uncovered (111) face of copper, N atom (in C3H11AlN; bonded to 3 C and Al) of reacted AlH3(NMe3) (split into C3H11AlN (on Cu) and H (on Cu)), adsorbed at an areal density of 1.14/nm² by r²SCAN ΔSCF on r²SCAN+rVV10 geometries (remark: its lab check passed, but had no case like this; other products may be lower; the hole is probably overscreened in this small cell) → N 1s BE (vs. EF, one-point calibration to experiment) 401.40 eV
wurtzite AlN in which Ti replaces 2.08% of the cations and C replaces 2.08% of the anions, 0 GPa, Al47TiCN47 quasirandom supercell, single configuration by r²SCAN+rVV10 → average Born effective charge of Al perpendicular to the c axis 2.54 e, mean Born effective charge of aluminum parallel to the c axis 2.70 e, average Born effective charge of Ti perpendicular to the c axis 2.71 e, mean Born effective charge of titanium parallel to the c axis 3.54 e, average Born effective charge of N perpendicular to the c axis -2.56 e, mean Born effective charge of nitrogen parallel to the c axis -2.70 e
hydroxylated (101) surface of α-cristobalite SiO2, initially with 4.9 single silanol groups nm⁻², after adsorbing 2.5 HF nm⁻², simulation cell with a 1.63 nm² cross-section parallel to the surface by r²SCAN+rVV10 (remark: from a provisional projection) → initial mean ICOHP of intact Si–O backbonds, surface Si later bonded to 1 added F -8.97 eV, avg. ICOHP (Si–O back bonds, intact), after modification, surface Si bound to 1 added F -9.18 eV
3-atom Ni nanocluster on adsorbate-free beta-Si3N4(0001), lowest-energy geometry found, no chemical reaction with the support by r²SCAN+rVV10 (remark: this method missed its lab check; its magnetic state differs between methods; the surface is metastable, as it has a lower form) → per-atom dissociation energy of the supported cluster into isolated adatoms 0.12 eV, E_detach (one atom to an isolated adatom) 0.32 eV, energy per atom above the bulk-metal reference 0.26 eV, Eb/n relative to isolated gas-phase atoms (positive = bound) 4.58 eV
Si, interstitial C, neutral defects, 1 × 10²⁰ cm⁻³, 300 K, RTA by HSE06 (partly with r²SCAN force constants) + T-matrix and Boltzmann transport (remark: the same calculation in r2SCAN missed its lab check; rough, as its electronic state depends on the k-points; rough, as an atom is too loosely held to be harmonic) → upper cutoff frequency for 50% of the cumulative phonon thermal conductivity 1.5 THz, MFP at the 50% point of the phonon thermal conductivity accumulation function 1100 nm
reaction Pt(CH3)3Cp(g) + SiH3CH3(g) → PtSi(s) + CpH(g) + 2 C2H4(g) + 3 H2(g) by optB88-vdW//rev-vdW-DF2 (remark: this method missed its lab check, putting depositions too far uphill) → electronic reaction energy ΔEr -0.30 eV, Gibbs free energy change at 200 °C for gaseous reactants and products each at 1 bar -3.00 eV, Gibbs free energy change at 300 °C for gaseous reactants and products each at 1 bar -3.47 eV, Gibbs free energy change at 400 °C for gaseous reactants and products each at 1 bar -3.94 eV
the reaction CH3CHCHCH2* → CH2CHCHCH2* + H* on Ru(10-15) by r²SCAN+rVV10//rev-vdW-DF2 (remark: the same calculation in rev-vdW-DF2 missed its lab check) → ETS − EIS, with the adsorbed reactant as initial state 0.02 eV
a-InGaZnO4 (low density, 5.24 g/cc), Zn atom (neighbours O at 1.89, 1.92, 2.00 and 2.01 Å; nearest metal Ga at 2.73 Å; 2.33 Å from the defect) at interstitial H (charge 0; as H on metal; nearest metals Zn at 1.7 Å, Zn at 2.3 Å, Zn at 2.9 Å, Ga at 3.1 Å and In at 3.4 Å) by LAK on r²SCAN geometries (remark: a learned potential made the glass; this form is never the stable one in HSE06) → site-projected s spin magnetisation (PAW sphere) -0.003 electrons, on-site p spin magnetisation within the PAW radius -0.003 electrons, net spin of d character in the atom's projector augmented-wave sphere 0.005 electrons
cleavage of the Ge–O bond by aqueous HF2⁻ in the GeCl3-OGeH3 cluster model of GeO2, with 3 extra explicit water molecules and 1 M etchant, via an associative route by ωB97M-V/SMD//B3LYP-D4 (remark: this method missed its lab check) → Eel(reactant complex) − Eel(separated reactants) -30.2 kJ/mol, electronic energy of intermediate 1 (adduct) referenced to the infinitely separated reactants -68.0 kJ/mol, electronic energy of the second transition state relative to the separated reactants (Ge-O forms and H transfer) -49.2 kJ/mol, INT2 (adduct) electronic energy relative to infinitely separated reactants -78.9 kJ/mol, ΔE_elec of the third TS (2 H transfers) relative to the isolated reactants -64.4 kJ/mol, electronic energy of adduct INT3 minus the sum of the electronic energies of the isolated reactants -79.0 kJ/mol
gaseous Ru(C2Me2)(CO)3, name: (2-butyne)tricarbonylruthenium by ωB97M-V//ωB97X-D3(BJ) → Ru 4d character of the excess-electron orbital in the relaxed anion 41 %, C 2p character of the excess-electron orbital in the relaxed anion 28 %, C 2s character of the excess-electron orbital in the relaxed anion 12 %, O 2p character of the excess-electron orbital in the relaxed anion 8 %, fraction of the excess-electron orbital not spanned by the occupied free-atom shells at the anion equilibrium geometry 8 %, RMS radius of the excess-electron orbital in the relaxed anion 1.9 Å
Al3Ni5 (space group Cmmm, no. 65), Ni vacancy defect, site multiplicity 2, site symmetry mmm, a < b by RPBE + dilute-defect thermodynamics with r²SCAN vibrations (remark: the same calculation in r2SCAN missed its lab check on diffusion in compounds) → log10 ceq (per lattice site) at 400 °C, stoichiometric composition -9.8, log₁₀ of the thermal-equilibrium defect concentration per lattice site at 400 °C for an 0.2 at.% Al excess -9.3, log₁₀ of the thermal-equilibrium defect concentration per lattice site at 400 °C for an 0.2 at.% Ni excess -10.2
anatase TiO2 supercell of 8 formula units with 1 Nd substituting for Ti and 1 F for O, lowest-energy configuration found, zero stress, space group Cm, ideal anatase axes with a ≤ b by r²SCAN+rVV10 (remark: not checked against measurements; its symmetry isn't settled) → length of lattice vector a 3.769 Å, lattice parameter b 3.784 Å, cell parameter along the c axis 10.283 Å, Vf.u. 36.65 Å^3, max. cell-angle deviation from 90° 1.6 deg
amorphous 4:2:3 indium-gallium-zinc oxide, In atom (bonded to 6 O at 2.13 to 2.28 Å), sample 1, generated by quenching, no defect introduced by LAK on r²SCAN geometries (remark: such values missed their lab check, which had only other elements; a learned potential made the glass) → ¹¹⁵In nuclear quadrupole coupling constant (C_Q) -119 MHz
Si-terminated fluorite CoSi2(111) / 7 atomic planes of N-terminated rock-salt TaN(111) / Si-terminated fluorite CoSi2(111) junction, written from the bottom layer up, lattice-matched with 9:13:9 surface cells, strains up to 0.4%, close-packed rows misoriented by 14° at the lower interface and 14° at the upper, upper lead in the same crystal orientation as the lower by r2SCAN meta-GGA (remark: an idealized interface) → interface distance d_int between TaN and the top CoSi2 1.58 Å, shortest N-Si contact at the top CoSi2-on-TaN interface 1.77 Å, shortest N-Co contact at the top CoSi2-on-TaN interface 2.08 Å, shortest Ta-Si contact at the top CoSi2-on-TaN interface 2.78 Å, shortest Ta-Co contact at the top CoSi2-on-TaN interface 2.55 Å
cyclo[CCCHCHCHCH]* + * → cyclo[CCCCHCHCH]* + H* over Ir(111) by rev-vdW-DF2 → C-H separation at the saddle point for the dissociating bond 1.53 Å, absolute value of the transition-state imaginary frequency, frozen slab 771 cm^-1, net QTAIM charge on the adsorbate in the transition state -0.34 e, change in forward activation energy on including zero-point energy -0.16 eV
gas-phase reaction CoCp(CO) + cyclo[NHSiH2NHSiH2] → CoH(cyclo[NSiH2NHSiH2])Cp(CO), second reactant: a molecular model of a silazane ring of two Si; surface modeled: silicon nitride by transition-state theory with Eckart tunneling on PW6B95-D3(BJ)//ωB97X-D3(BJ) (remark: not checked against measurements; a structure keeps a stray imaginary mode; needs a change of spin, so may be far slower) → singlet-channel log₁₀[k∞(100 °C)/(cm³ molecule⁻¹ s⁻¹)] -28.0, singlet-channel log₁₀[k∞(200 °C)/(cm³ molecule⁻¹ s⁻¹)] -25.5, singlet-channel log₁₀[k∞(300 °C)/(cm³ molecule⁻¹ s⁻¹)] -23.8, singlet-channel log₁₀[k∞(400 °C)/(cm³ molecule⁻¹ s⁻¹)] -22.6